Computed values

Q: What does PBEsol give for LiCd2AlSe4 (I-4) (at 2 GPa)?
A: The lowest q = 0 optical phonon frequency ν_opt (minus sign if imaginary) is 43.89 cm^-1, the direction-averaged optical dielectric constant is 6.204, the static refractive index n(0) averaged over directions is 2.491 and the birefringence n∥ − n⊥ relative to the optic axis is -0.038.